compound, symmetry, theory, result
monoclinic ZrSnO4, #15, r2SCAN meta-GGA, average QTAIM charge of Zr 2.72 e; average QTAIM charge of Sn 2.58 e; average QTAIM charge of O -1.32 e
cubic Y7Sc, #225, r2SCAN meta-GGA, plasma frequency 2.31 eV; root mean square (RMS) electron velocity on the Fermi surface 2.27 ×10⁵ m/s; ρ_0 × λ 21.9 ×10⁻¹⁶ Ω m²
cubic Mg7TiH16, #225, r2SCAN meta-GGA, occupation n_3d per Ti atom 3.1; Ti 3d-band center vs. E_F (occupied states) -2.29 eV; occupation n_1s per H atom 1.6; H 1s-band center vs. E_F (occupied states) -5.39 eV
tetragonal Sc5Pd4Ga, #123, r2SCAN meta-GGA, calculated band-gap energy 0.0 eV